Calculated properties

HSE06@PBE predicts that ordered Sn0.5Ge0.5Bi2Te4 (No. 12) has a calculated band gap of 0.69 eV.